Simulation summary

Ag2BaSiTe4 (I-42m)
functional: HSE06
volume per atom: 32.4 A^3/atom

ZrI3 (Pmmn)
functional: r2SCAN+D4
ΔE_f: -1.13 eV per atom
experiment: ZrI3 (phase not stated): formation enthalpy = -397.48 kJ/mol (298 K)